{"formula": "niggliite (SnPt)", "case": "Fe_Sn defect, 1 in 16", "xc": "DFT-r2SCAN", "average DOS within approximately ±0.4 eV of the Fermi level [states/eV per atom]": 0.390, "spin polarisation near the Fermi level [%]": -10.59, "net spin magnetization integrated over the cell [μB]": 3.674, "maximum local spin moment [μB]": 3.552}
{"formula": "MoSeTe", "sg": "P63mc", "xc": "CHGNet 0.3.0+D3(BJ) (machine-learned potential)", "mean atomic volume [Å³ per atom]": 21.8}
{"formula": "SnV2HfS8", "sg": "Pm", "case": "isolated sheet, 2 layers", "xc": "rVV10", "work function [eV]": 6.11}
{"formula": "Zn3Pt3PdSc2", "sg": "Cm", "xc": "DFT-PBEsol", "formation energy per atom [eV atom⁻¹]": -0.83}